Computed values

According to HSE, the W–Sr complex (W<sub>Hf</sub>–Sr<sub>Hf</sub>) in monoclinic HfO<sub>2</sub> (P2<sub>1</sub>/c) (charge +1, spin 1/2, about C1 symmetry, nucleus: Hf with 7 O at 2.02 to 2.24 Å, 3.08 Å from the atom with the most spin) (remark: this charge is never the stable one; the isotropic part lacks core polarization) has a Hf-177 isotropic HFCC of -7.55 MHz and an axial part (A∥ − A<sub>iso</sub>)/2 of the ¹⁷⁷Hf hyperfine tensor of -0.37 MHz.

At the DD-PBE0 on HSE06 geometries level, a Co atom occupying a Hf lattice site (Co<sub>Hf</sub>) in hafnon (HfSiO<sub>4</sub>) (charge -2, spin 3/2, about Cs symmetry, nucleus: Hf with 8 O at 2.04 to 2.33 Å, 3.5 Å from the atom with the most spin) (remark: hardly checked against measurements for such a metal; the isotropic part lacks core polarization) shows a Hf-177 isotropic HFCC of -0.71 MHz and an axial part (A∥ − A<sub>iso</sub>)/2 of the ¹⁷⁷Hf hyperfine tensor of 0.07 MHz.

According to DD-PBE0 on HSE06 geometries, the Si–C complex (Si<sub>Hf</sub>–C<sub>O</sub>) in ordered Hf<sub>0.5</sub>Zr<sub>0.5</sub>O<sub>2</sub> (Pc) (polar orthorhombic phase, Hf and Zr in alternate (001) planes, charge -1, spin 1/2, on the O site with 2 Hf and 2 Zr at a mean 2.19 Å, about C1 symmetry, nucleus: Hf with 6 O at 2.04 to 2.36 Å and 1 C at 2.35 Å, 2.35 Å from the atom with the most spin) (remark: this charge is never the stable one; the isotropic part lacks core polarization) has a Hf-177 isotropic HFCC of 66.3 MHz and an axial part (A∥ − A<sub>iso</sub>)/2 of the ¹⁷⁷Hf hyperfine tensor of 9.50 MHz.

At the HSE level, the S–Hf complex (S<sub>O</sub>–Hf<sub>Si</sub>) in quartz (SiO<sub>2</sub>) (P3<sub>2</sub>21) (charge +1, spin 1/2, about C1 symmetry, nucleus: Hf with 5 O at 1.89 to 2.54 Å and 1 S at 2.74 Å, part of the defect, 2.74 Å from the atom with the most spin) (remark: the isotropic part lacks core polarization) shows a Hf-177 isotropic HFCC of -16.2 MHz and an axial part (A∥ − A<sub>iso</sub>)/2 of the ¹⁷⁷Hf hyperfine tensor of -0.40 MHz.